Computed values

| compound | symmetry | system | method | result |
|---|---|---|---|---|
| Pb2TiVO6 | P4/mmm | - | LDA | cell length a 3.850 Å; unit-cell parameter c 7.717 Å |
| As | Cmce | sheet, 3 layers | LDA | average DOS within approximately ±0.2 eV of the Fermi level 0.066 states/eV per atom |